DFT results

MgLaCuGa2 (I-4m2, No. 119) was studied in r²SCAN, where its electronic DOS in a window of about ±0.4 eV centered on the Fermi energy equals 0.464 states/eV per atom.
Chlorine substituting for oxygen in ScOF (P41212, No. 92) (25% Cl) was studied in r²SCAN, where its total magnetization of the cell equals 1 μB and its maximum local spin moment equals 0.230 μB.
the (0001) NbMo3 surface (R-3m, No. 166) (4.6 Å film) was studied in optB88-vdW, where its calculated E_g equals 0.00 eV.
the (100) NbW2 surface (Cmmm, No. 65) (6.4 Å film) was studied in r²SCAN, where its average nearest-neighbor distance ⟨d_NN⟩ equals 2.590 Å, its z_max − z_min of the slab's atomic positions equals 4.931 Å and its minimum distance between any two atoms equals 2.520 Å.
Hf substituting for Zr in Zr2PdAl (P4/mmm) (1 in 16) was studied in r²SCAN, where its energy of substitution equals 0.14 eV.
ScNiCu (Cmcm, No. 63) was studied in r²SCAN, where its electronic DOS in a window of about ±0.2 eV centered on the Fermi energy equals 0.663 states/eV per atom.
A neutral Ag vacancy in AgCu2Al (P4mm) (32-atom cell, from the pure elements) was studied in LDA (remark: doubtful: it includes the strain energy of another functional's geometry), where its E_f equals 1.51 eV.
The (110) surface of CaSc4Pd5 (P4/mmm) (9.4 Å film) was studied in PET-MAD-S 1.6 (machine-learned potential), where its specific surface energy equals 1.17 J/m^2.
YScInAl (F-43m, No. 216) was studied in r2SCAN+D3(BJ)-ATM+SOC, where its electronic DOS in a window of about ±0.4 eV centered on the Fermi energy equals 0.514 states/eV per atom.
The (10-10) surface of Ag2V3S6Te (P-62m) (14.1 Å film) was studied in HSE06, where its electronic DOS in a window of about ±0.2 eV centered on the Fermi energy equals 0.192 states/eV per atom.
Within PBEsol, Ta3B2 (P4/mbm, No. 127) is found to have an electronic DOS in a window of about ±0.4 eV centered on the Fermi energy of 0.287 states/eV per atom.
Pd3Nb6S17Br (Cm, No. 8) was studied in r²SCAN, where its electronic DOS in a window of about ±0.4 eV centered on the Fermi energy equals 0.169 states/eV per atom.
Within TM, the (010) Sn2BiSbSe5 surface (Cm, No. 8) (11.7 Å film) (remark: doubtful: it includes the strain energy of another functional's geometry) is found to have a specific surface energy of 0.18 J/m^2.
Within r²SCAN, strontium substituting for lutetium in Lu2Sn2O7 (Fd-3m, No. 227) (1 in 8) is found to have an energy of substitution of 4.08 eV.
A neutral nitrogen vacancy (next to 1 Ca, 3 Y and 2 Zr) in CaY3Zr2N6 (C2/m, No. 12) (36-atom cell, from the pure elements) was studied in r²SCAN, where its E_f equals 4.18 eV.
the (110) Y2NiZn surface (P4/mmm, No. 123) (7.2 Å film) was studied in HSE06 (remark: doubtful: it includes the strain energy of another functional's geometry), where its specific surface energy equals 1.18 J/m^2.
Within r²SCAN, iron substituting for vanadium in Mg2VRh5B2 (P4/mbm, No. 127) (1 in 4) is found to have an electronic DOS in a window of about ±0.4 eV centered on the Fermi energy of 0.319 states/eV per atom, a spin polarization near E_F of 21.02 %, a total magnetization of the cell of 5.585 μB and a maximum local spin moment of 3.432 μB.
The (010) surface of CsK4H5 (C2/m) (8.1 Å film) was studied in HSE06, where its z_max − z_min of the slab's atomic positions equals 6.712 Å and its minimum distance between any two atoms equals 2.614 Å.
Within PET-OMat-S+D3(BJ) (machine-learned potential), niobium substituting for tungsten (next to 6 Se) in ordered W0.75Mo0.25S0.5Se1.5 (Cm, No. 8) (1 in 6) is found to have an energy of substitution of -0.87 eV.
Arsenic substituting for germanium in Ta3GeN (Cmcm, No. 63) (1 in 6) was studied in r2SCAN+SOC, where its energy of substitution equals 0.14 eV.
Sr3BiS4 (I4/mmm, No. 139) was studied in r²SCAN, where its electronic DOS in a window of about ±0.4 eV centered on the Fermi energy equals 0.143 states/eV per atom.
Gallium substituting for zinc in Ca2Cu4ZnGe3 (P-4m2, No. 115) (1 in 4) was studied in HSE06, where its electronic DOS in a window of about ±0.4 eV centered on the Fermi energy equals 0.325 states/eV per atom.
Within RPA@r2SCAN, Pd3PtCu4 (Im-3m, No. 229) is found to have an enthalpy of mixing ΔH_mix from the Pm-3m end members PdCu and PtCu of -28.66 meV per atom.
The (11-20) surface of CaPtP (P-6m2) (10.0 Å film) was studied in HSE06, where its calculated E_g equals 0.00 eV.